Q: What does r²SCAN+rVV10 give for a rhombohedral HfO₂ (111) slab model (space group R3, No. 146, 5 cation layers, no substrate) (indexed on a 5.1 × 5.1 × 5.1 Å cell, at -1.5% biaxial strain, bare, faces named by its polarization as cut) (remark: not checked against measurements; the film left that phase as it relaxed, and what it became depends on the search)?
A: The average nearest-neighbour bond length in cation plane 1 starting from the polarisation's positive face is 2.158 Å, the average nearest-neighbour bond length in cation plane 2 starting from the polarisation's positive face is 2.149 Å, the average nearest-neighbour bond length in cation plane 3 starting from the polarisation's positive face is 2.148 Å, the average nearest-neighbour bond length in cation plane 4 starting from the polarisation's positive face is 2.149 Å and the average nearest-neighbour bond length in cation plane 5 starting from the polarisation's positive face is 2.158 Å.

Q: What does r²SCAN+rVV10 give for a Pca2_1 ZrO₂ (011) slab in vacuum (8 cation layers) (polar c axis, 1×2 supercell, 3 OH⁻ adsorbed on the positive surface and as many H⁺ on the negative surface per 76 Å² cell) (remark: not checked against measurements; it may have no barrier to the lower form; only metastable)?
A: The average nearest-neighbour bond length in cation plane 1 starting from the polarisation's positive face is 2.086 Å, the average nearest-neighbour bond length in cation plane 2 starting from the polarisation's positive face is 2.152 Å, the average nearest-neighbour bond length in cation plane 3 starting from the polarisation's positive face is 2.154 Å, the average nearest-neighbour bond length in cation plane 4 starting from the polarisation's positive face is 2.164 Å, the average nearest-neighbour bond length in cation plane 5 starting from the polarisation's positive face is 2.160 Å and the average nearest-neighbour bond length in cation plane 6 starting from the polarisation's positive face is 2.148 Å.